DFT results

Crystal, Symmetry, Theory, Shear modulus [GPa], Young's modulus [GPa]
KNb12C8Se8, P3m1, r²SCAN, 31, 78
Li6MnO4, P4_2/nmc, r2SCAN+U, 55, 137
BaLaAu3Zn, P2_1/m, r²SCAN, 18, 48
ZnGeF6, R-3, r²SCAN, 35, 79